Calculated properties

ZrHfO4 in Pc, monoclinic, silver substituting for hafnium, spin-polarized, total moment 0 μB at charge state -1 and 1 μB at charge state -2 / DFT-HSE06 (remark: such energies were too low in their lab check) / vertical emission energy for radiative capture of an electron by the defect in charge state -1: 2.70 eV / Franck-Condon photoionization energy for electron release from charge -2: 4.85 eV
amorphous indium gallium oxide with an atomic In:Ga ratio of 1:5, O atom (bonded to 3 Ga; 2.70 Å from the defect) at an O vacancy holding two H (charge +2; as one H on metal and a hydroxyl; the missing O was bonded to 1 In and 2 Ga; nearest metals Ga at 1.8 Å, Ga at 1.9 Å, In at 2.5 Å, Ga at 3.2 Å and Ga at 3.6 Å) / DFT-r2SCAN (remark: such values missed their lab check; a learned potential made the glass) / nuclear quadrupole coupling constant C_Q of ¹⁷O: 5.85 MHz / asymmetry ηQ of the quadrupole coupling tensor: 0.28
4H-SiC, arsenic-phosphorus pair (As(Si)–P(Si)), 4H, q = 0, Si site with 4 C at 1.88–1.89 Å and Si site with 4 C at 1.89–1.90 Å / DFT-r2SCAN / Bader partial charge q on one carbon atom lying 1.4 Å from the defect center: -2.38 e / Bader partial charge q on one carbon atom lying 2.1 Å from the defect center: -2.36 e / mean Bader charge per atom for 2 C atoms lying 2.6 Å from the defect center: -2.31 e / mean Bader charge per atom for 2 Si atoms lying 2.6 Å from the defect center: 2.75 e / mean Bader charge per atom for 2 C atoms lying 3.0 Å from the defect center: -2.53 e / Bader partial charge q on one carbon atom lying 3.4 Å from the defect center: -2.35 e
clean Ti(0001), reaction SiH4 → SiH3* + H* (dissociative adsorption), 1.19 nm² slab cell / RPBE//r2SCAN+rVV10 (remark: not checked against measurements; its electronic state is in doubt; other bonds change too; r2SCAN+rVV10's magnetism here may be an artefact) / ΔE_rxn from the separated reactants to the product: -3.70 eV
amorphous GeO2, one H2 molecule, at one cell's bottleneck, in a ring of 11 Ge and 11 O atoms, centred 2.15 Å from the nearest atom of the undisturbed glass, closest contact H to O 2.08 Å / PBE0-D3(BJ) on r2SCAN+rVV10 geometries (remark: not checked against measurements; a learned potential made the glass) / permeation energy barrier ΔE_perm (top of the easiest pathway through the glass, with the free gas as zero): 0.52 eV / migration barrier from the lowest-energy site to the highest saddle point on the most favorable path through the glass: 0.64 eV
TiN in Fm-3m, cubic, rhenium hopping between interstitial positions / DFT-r2SCAN / QTAIM (Bader) net atomic charge of Re at the saddle point: 0.34 e / magnetic moment of Re at the transition state: 0 Bohr magnetons / defect relaxation volume in the saddle-point configuration: 27.3 Å³ / d_min(Re-N) at the TS: 1.97 angstrom / d_min(Re-Ti) at the TS: 2.19 angstrom
AlCo in Pm-3m, cubic, constant hydrostatic P = 4 GPa, tension ∥ [100], other σij relaxed, σ and ε referenced to the state under P alone / DFT-r2SCAN (remark: run without spin, though a magnetic state lies lower at the highest stress; past the first instability in r2SCAN) / stiffness of the softest long-wavelength acoustic mode at a tensile strain of 27.5%: 41.0 GPa / stiffness of the softest long-wavelength acoustic mode at a tensile strain of 30%: 34.7 GPa / stiffness of the softest long-wavelength acoustic mode at a tensile strain of 35%: 14.2 GPa / stiffness of the softest long-wavelength acoustic mode at a tensile strain of 55%: -46.7 GPa
reaction Ta(SiH3)F4(g) → Ta(SiH3)F3(g) + F(g) / CCSD(T)//ωB97X-D3(BJ) (remark: not checked against measurements) / dissociation energy at 0 K: 6.02 eV
reaction Co(acac)2* → Co(CH3C(O)CHC(CH2)O)(acac)* + H* on Si-terminated CoSi2(111) precovered with 16.1 Si per nm², 1.49 nm² cell, acac: acetylacetonate / rev-vdW-DF2 / C–H distance in the transition state, breaking bond: 1.71 angstrom / magnitude of the imaginary frequency at the transition state in the rigid-slab approximation: 669 1/cm / Q_ads^TS (Bader, net): -1.05 e / ΔZPE‡ (forward): -0.12 eV
gas-phase reaction CH2CCHNH2 → CHCCHNH + H2 / optB88-vdW//PBE0-D3(BJ) (remark: not checked against measurements) / reaction enthalpy at 298 K: 118.1 kJ mol⁻¹
gas-phase reaction MoCl3F3 + HCl → MoCl4F2 + HF / transition-state theory with Eckart tunneling on ωB97M-V//ωB97X-D3(BJ) (remark: this method missed its lab check on rates) / log10 of the per-collision reaction probability at 100 °C in the high-pressure limit: -15.5 / log10 of the per-collision reaction probability at 200 °C in the high-pressure limit: -13.2 / log10 of the per-collision reaction probability at 300 °C in the high-pressure limit: -11.6 / log10 of the per-collision reaction probability at 400 °C in the high-pressure limit: -10.5
SiH3Cl* → SiH2Cl* + H* on Co/Si-terminated CoSi(100) with 1.9 (Cp) per nm² already adsorbed, simulation cell of 1.56 nm² in the surface plane / RPBE//rev-vdW-DF2 / ETS − E(separately adsorbed products): 0.53 eV / saddle-point energy with respect to the gaseous reactant: -0.32 eV
O vacancy in the interfacial region between Al2O3 and the Ga-terminated GaAs(001) substrate, 0.1 Å into the amorphous Al2O3 from interface 2, the lower cation-terminated (001) face of GaAs against Al2O3, at a site bonded to 1 Al + 2 Ga / DFT-HSE06 (remark: one site in one model; a lower structure may be missing; this method missed its lab check) / defect effective U parameter centered on charge state +1: -0.97 eV
Al3Ru2 in I4/mmm, tetragonal, vanadium diffusion by exchange with a vacancy, substitutional on the Ru site, paired with V_Ru / optB86b-vdW on r2SCAN geometries (remark: not checked against measurements; an upper bound; activation energies built on it missed their lab check) / activation energy for migration within the (001) plane: 3.16 eV / upper bound on the migration barrier for three-dimensional diffusion: 6.24 eV / highest transition-state energy among the impurity hops, referenced to the ground-state impurity–vacancy complex: 2.72 eV
low-density a-InGaZnO4 model with ρ = 5.24 g·cm⁻³, O atom (neighbours Ga at 1.91 Å (which has 4 O), Ga at 1.91 Å (4 O), In at 2.33 Å (5 O), In at 2.42 Å (6 O)), defect-free quenched configuration #5, spectral broadening 1 eV, measured ZnO peak used as the energy calibration standard / r2SCAN with a full core hole (remark: not checked against measurements; a learned potential made the glass) / cross section at the 1st of 2 maxima in the O K-edge NEXAFS spectrum: 1.18 Mb / O K-edge XANES peak height (absolute cross section, 2nd of 2 peaks): 0.75 Mb
Ca-substituted wurtzite GaN, 18.8% on cation sites, with 6.25% of N sites vacant to compensate, zero stress, one Ga39Ca9N45 special quasirandom structure (SQS), single-domain / DFT-HSE06 (remark: not checked against measurements) / piezoelectric tensor component e33: 1.08 C m⁻² / piezoelectric tensor component e31: -0.42 C m⁻² / piezoelectric tensor component e15: -0.33 C m⁻² / e31,f piezoelectric coefficient of a substrate-clamped film: -0.79 C m⁻²
paratellurite (TeO2), palladium substituting for tellurium / DFT-r2SCAN (remark: this charge state isn't settled) / distance between Pd and its nearest neighbor O in the -3 charge state: 2.09 angstrom / off-center displacement of Pd (charge state -3): 0.73 angstrom / distance between Pd and its nearest neighbor O in the -4 charge state: 2.07 angstrom / off-center displacement of Pd (charge state -4): 1.05 angstrom
hydroxylated HfO2(001) of the monoclinic phase, with 7.6 bridging OH groups per nm², reaction O-H* + O-Ti(OiPr)3* → (O)2Ti(OiPr)2* + iPrOH (later ligand exchange; following O-H* + Ti(OiPr)4 → O-Ti(OiPr)3* + iPrOH; the grafted Ti is bonded to two O and one OH of the surface), periodic cell with a 1.06 nm² cross section / transition-state theory on rev-vdW-DF2//r2SCAN+rVV10 (remark: r2SCAN+rVV10 missed its lab check on barriers; the products lie above the transition state) / base-10 logarithm of the rate constant in s⁻¹ for crossing the activation barrier at 100 °C: 4.3 / base-10 logarithm of the rate constant in s⁻¹ for crossing the activation barrier at 200 °C: 6.1 / base-10 logarithm of the rate constant in s⁻¹ for crossing the activation barrier at 300 °C: 7.3 / base-10 logarithm of the rate constant in s⁻¹ for crossing the activation barrier at 400 °C: 8.2
clean AlN(10-10), ordered monolayer of the phosphonic acid C7H9O3P (R-PO(OH)2 → RPO3H* + H*, R = benzyl, H* on a surface anion), areal density 3.24 nm⁻², 1-molecule supercell / rev-vdW-DF2 (remark: this kind of calculation missed its lab check; such tilts were far too large; protons moved, so the layer isn't quite the equation's product) / chain tilt angle from the surface normal: 63 deg
hydroxylated α-Al2O3(0001) slab carrying 15.3 bridging OH groups per square nanometer of surface, C atom (in a molecule with no bond to the surface; bonded to 4 C) of intact adsorbed dicobalt hexacarbonyl tert-butylacetylene, adsorbate coverage of 0.73 per nm² / r2SCAN ΔSCF on r2SCAN+rVV10 geometries (remark: its lab check passed, but had no case like this) / C 1s binding energy (referenced to the vacuum level of the adsorbate-free surface, calibrated to one measured line): 290.32 eV
step H2O* + I* -> HI* + OH* over Ni/Si-terminated NiSi(010), axes b < a < c / rev-vdW-DF2 / O–H distance in the transition state, breaking bond: 2.95 angstrom / H-I bond length in the transition state (forming bond): 1.66 angstrom / magnitude of the imaginary frequency at the transition state in the rigid-slab approximation: 112 1/cm / Q_ads^TS (Bader, net): -0.76 e / ΔZPE‡ (forward): -0.12 eV
cubic CaF2, gallium hopping between interstitial positions, path: the lowest for long-range travel, charge +3 / DFT-PBEsol (remark: depends on the cell's size; not checked against measurements) / migration energy ΔEm: 1.66 eV / pressure derivative of the migration barrier, dE_m/dP: 14.5 Å³ / lowest slope of migration energy vs. tensile biaxial strain in the (001) plane among hop orientations: -168 meV/% / maximum ∂Em/∂ε_biax over orientations, (001) plane, tensile strain positive: -62 meV/% / min. dE_m/dε over orientations (uniaxial stress ∥ [110], tensile ε > 0): -168 meV/% / maximum strain derivative of the migration barrier over orientations, uniaxial stress along [110] (tensile strain positive): 82 meV/%
gaseous Si(vinyl)F3, name: trifluoro(vinyl)silane / binary-encounter-Bethe (BEB) theory on G0W0 levels//ωB97X-D3(BJ) (remark: not checked against measurements) / E(σ_max) for electron-impact ionization: 95 eV
Ta4N5 in I4/m, tetragonal, rhenium interstitial / PBEsol on r2SCAN geometries (remark: not checked against measurements) / solution energy of Re relative to bulk Re: 3.31 eV
bare AlAs(110), reaction Sb(CH3)3(g) → Sb(CH3)2* + CH3* (dissociative adsorption; Sb(CH3)2 goes to the As atom and CH3 to the Al atom) at two bonded surface atoms (bare Al and bare As), periodic cell with a 1.36 nm² cross section / r2SCAN+rVV10 / out-of-plane dipole moment change per cell from the starting surface to the transition state (outward positive): 0.64 e Å / dipole change Δp along the outward normal, adsorbed products vs. surface before the step: 0.47 e Å
Al in Fm-3m, cubic, Be dissolved / optB86b-vdW on r2SCAN geometries (remark: the same calculation in r2SCAN missed its lab check on differences between solutes) / Q_vac (equilibrium, from the most stable site): 0.99 eV
amorphous indium gallium oxide (1:1 In:Ga) with one O replaced by F, on a fourfold-coordinated O site with Ga (1.98, 2.04 Å) and In (2.16, 2.54 Å) neighbors in the defect-free host / HISS (remark: a learned potential made the glass; not checked against measurements; one site in one model) / Fermi level, counted upwards from the conduction band minimum, at which the ion takes two electrons and parts into a neutral O vacancy and a distant ion (charge +1): 0.71 eV
zinc-blende InP in F-43m, Mg on In's site next to S on P's site, in its lowest form at each charge / DD-r2SCAN / relaxation volume of the defect with charge 0: -2.6 Å³ / slope of the defect formation energy versus biaxial strain in the (001) plane (tensile positive) for charge state 0: 11 meV/% / lowest slope of formation energy vs. tensile strain among defect orientations, uniaxial stress along [110], charge 0: 4 meV/% / highest slope of formation energy vs. tensile strain among defect orientations, uniaxial stress along [110], charge 0: 6 meV/%
clean cubic TaN(100) in a distorted geometry, Cl atom (bonded to Mo, and to Ta of the surface; Cl-Mo 2.44 Å, Cl-surface Ta 2.41 Å; one of 2 alike) of intact adsorbed MoCl5, adsorbate coverage of 0.65 per nm² / r2SCAN ΔSCF on r2SCAN+rVV10 geometries (remark: not checked against measurements; the thin slab distorts; the surface is metastable, as it has a lower form; may be in another magnetic state; the slab is probably too thin, so it may be 0.4 eV off) / Cl 2p3/2 BE shift (after adding the work function of the surface without adsorbates, reference: Cl attached to H in HCl vapor): -4.91 eV / Cl 2p3/2 BE shift, initial-state part (adsorbate-free surface WF added, reference: Cl bonded to H in gas-phase HCl): -0.86 eV / Cl 2p3/2 BE shift due to final-state effects, referenced to Cl bound to H in HCl vapor (WF of the adsorbate-free surface added to the BE): -4.05 eV
surface reaction SiH2Cl2(a) → SiH2Cl(a) + Cl(a) on the Si termination of TaSi2(10-12) in the presence of 11.8 preadsorbed Si atoms per nm², simulation cell of 1.53 nm² in the surface plane / optB88-vdW//rev-vdW-DF2 (remark: the same calculation in rev-vdW-DF2 missed its lab check on clean surfaces' barriers) / Ea from the adsorbed reactant: 0.63 eV / ETS − E(separately adsorbed products): 1.64 eV / saddle-point energy with respect to the gaseous reactant: 0.06 eV
near-interface Ge dangling bond with two Si and one Ge back-bonds at SiO2 on strain-relaxed Si0.25Ge0.75(001), 0.9 Å into the Si0.25Ge0.75 from interface 1, total charge 0, reaction: Ge-H + H2O → Ge-OH + H2 / r2SCAN+rVV10 (remark: one path at one site in one model; an end point may not be fully relaxed; the reactants have a lower arrangement; not checked against measurements) / IS energy vs. isolated neutral passivated site + H2O(g): -0.38 eV
an extra Ta atom in fluorosilicate glass (SiOF) with 7% F, charge 0, mean over cells' lowest sites / DFT-r2SCAN (remark: not checked against measurements; the glass is a bond-switching model) / solution energy referenced to bulk Ta: 3.70 eV / E_sol vs. isolated Ta atom: -4.22 eV